First-principles data

At the HSE06 on r2SCAN geometries level, an O atom (bonded to 2 In and 2 Ga; 2.62 Å from the defect) at interstitial H (charge -1; as H on metal; nearest metals Zn at 1.6 Å, In at 1.9 Å, Ga at 2.8 Å, In at 2.9 Å and Ga at 3.0 Å) in amorphous multicomponent oxide with In, Ga and Zn cations in a mole ratio of 4:1:1 (remark: such values missed their lab check; a learned potential made the glass; usually not the lowest form at this charge; includes a lasting rearrangement of the glass; the sign means little, as η is near 1) shows a quadrupole coupling C_Q of ¹⁷O of -3.78 MHz.
At the HSE06 on r2SCAN geometries level, an O atom (bonded to 4 Zn; 3.21 Å from the defect) at an O vacancy (charge +2; the missing O was bonded to 1 Ga and 2 Zn; nearest metals Zn at 2.4 Å, Ga at 2.4 Å, Zn at 3.0 Å, Zn at 3.2 Å and Zn at 3.5 Å) in amorphous ternary oxide containing gallium and zinc in a mole ratio of 1 to 2 (remark: such values missed their lab check; a learned potential made the glass) shows a quadrupole coupling C_Q of ¹⁷O of 2.92 MHz.
At the HSE06 on r2SCAN geometries level, an O atom (bonded to 3 Ga at 1.87 to 2.06 Å) in amorphous ternary oxide containing gallium and zinc in a mole ratio of 5 to 1 (melt-quench model no. 3, without defects) (remark: such values missed their lab check; a learned potential made the glass) shows a quadrupole coupling C_Q of ¹⁷O of 5.17 MHz.
According to LAK on r2SCAN geometries, an O atom (bonded to 3 Ga; 3.49 Å from the defect) at an O vacancy holding two H (charge 0; as two H on metals; the missing O was bonded to 1 In, 2 Ga and 1 Zn; nearest metals Ga at 2.0 Å, Ga at 2.2 Å, In at 2.3 Å, Zn at 2.8 Å and Ga at 3.4 Å) in amorphous multicomponent oxide with In, Ga and Zn cations in a mole ratio of 2:3:1 (remark: such values missed their lab check; a learned potential made the glass) has a quadrupole coupling C_Q of ¹⁷O of 4.47 MHz.